compound, symmetry, functional, remark, result
Mg2Co3O8, P-1, r2SCAN+U, -, largest atomic moment 0.90 μB; magnetisation 0.00 T; lead of parallel spins over the best other order -4 meV per magnetic atom
SrB2O4, "C2, monoclinic", GGA-PBE, -, calculated band gap 4.96 eV
Li3YBi2, "P-3m1, trigonal", r2SCAN+rVV10, -, energy of formation -0.81 eV per atom
RbCu(SO4)2, "P321, trigonal", r²SCAN, the magnetic order is undecided, largest atomic moment 0.97 μB; magnetisation 0.14 T; lead of parallel spins over the best other order 0.0 meV per magnetic atom
CaVSiO5, "P2_1/c, monoclinic", r²SCAN, -, calculated least direct gap 0.65 eV
CrAs2O7, "C2/c, monoclinic", r2SCAN+U, -, energy of formation -1.45 eV per atom
AlHSe, "C2/m, monoclinic", r2SCAN+rVV10, -, calculated least direct gap 2.79 eV
Li5AuI6, "P3m1, trigonal", r2SCAN+rVV10, -, volume 31.5 Å³ per atom
MgZn2P2, "P4_2/nmc, tetragonal", LAK, -, energy of formation -0.49 eV per atom
Cs2Sn3Se7, "P1, triclinic", r2SCAN+rVV10, -, net moment 0.00 μB per atom
Hf3N4, "Cmc2_1, orthorhombic", GGA-PBE, -, net moment 0.00 μB per atom
Li2VO3, P-1, r2SCAN+U, -, spin polarisation of a current along its best direction 0.0 %; largest altermagnetic splitting 0.00 eV; mean altermagnetic splitting 0.000 eV